Calculated properties

- gaseous Al(CF3)Cl2, name: dichloro(trifluoromethyl)aluminium: binary-encounter-Bethe (BEB) theory on Hartree-Fock orbitals with an ωB97M-V threshold (remark: not checked against measurements) total EI cross section (100 eV) 11.9 Å², total EI cross section (200 eV) 9.99 Å², total EI cross section (500 eV) 6.17 Å², total EI cross section (1000 eV) 3.83 Å²
- gaseous In(O2CH)3, name: tris(formato)indium: binary-encounter-Bethe (BEB) theory on Hartree-Fock orbitals with an ωB97M-V threshold (remark: not checked against measurements) total EI cross section (100 eV) 16.6 Å², total EI cross section (200 eV) 14.7 Å², total EI cross section (500 eV) 9.38 Å², total EI cross section (1000 eV) 5.90 Å²
- gaseous LaCl2(OMe), name: dichloro(methoxo)lanthanum: binary-encounter-Bethe (BEB) theory on Hartree-Fock orbitals with an ωB97M-V threshold (remark: not checked against measurements; Hartree-Fock's electronic state may differ from DFT's) total EI cross section (100 eV) 15.1 Å², total EI cross section (200 eV) 12.0 Å², total EI cross section (500 eV) 6.98 Å², total EI cross section (1000 eV) 4.21 Å²
- gaseous CF2=C=CF2, name: tetrafluoroallene: binary-encounter-Bethe (BEB) theory on Hartree-Fock orbitals with an ωB97M-V threshold (remark: not checked against measurements) total EI cross section (100 eV) 8.24 Å², total EI cross section (200 eV) 7.49 Å², total EI cross section (500 eV) 4.92 Å², total EI cross section (1000 eV) 3.13 Å²
- gaseous WF5(SH), name: pentafluoro(sulfanyl)tungsten: binary-encounter-Bethe (BEB) theory on Hartree-Fock orbitals with an ωB97M-V threshold (remark: not checked against measurements; Hartree-Fock's electronic state may differ from DFT's) total EI cross section (100 eV) 10.8 Å², total EI cross section (200 eV) 9.79 Å², total EI cross section (500 eV) 6.40 Å², total EI cross section (1000 eV) 4.06 Å²
- gaseous FeO(OH), name: hydroxooxoiron: binary-encounter-Bethe (BEB) theory on Hartree-Fock orbitals with an ωB97M-V threshold (remark: not checked against measurements; its ionization threshold is unsure; Hartree-Fock's electronic state may differ from DFT's; a ground state's spin is unsure) total EI cross section (100 eV) 6.10 Å², total EI cross section (200 eV) 5.52 Å², total EI cross section (500 eV) 3.66 Å², total EI cross section (1000 eV) 2.34 Å²
- gaseous AsClBr2, name: dibromochloroarsine: binary-encounter-Bethe (BEB) theory on Hartree-Fock orbitals with an ωB97M-V threshold (remark: not checked against measurements) total EI cross section (100 eV) 13.2 Å², total EI cross section (200 eV) 9.94 Å², total EI cross section (500 eV) 5.58 Å², total EI cross section (1000 eV) 3.31 Å²
- gaseous B(OMe)3, name: trimethoxyborane: binary-encounter-Bethe (BEB) theory on Hartree-Fock orbitals with an ωB97M-V threshold (remark: not checked against measurements) total EI cross section (100 eV) 14.1 Å², total EI cross section (200 eV) 11.8 Å², total EI cross section (500 eV) 7.18 Å², total EI cross section (1000 eV) 4.42 Å²